Simulation summary

Zr3SiC2N2 in P63mc | r²SCAN | D_calc 6.07 g/cc | cohesive energy per atom 7.02 eV/atom | density of states at the Fermi energy 0.108 per eV per atom
pyrochlore Pb2Ru2O7, (211) slab | r²SCAN | E_vac − EF 5.18 eV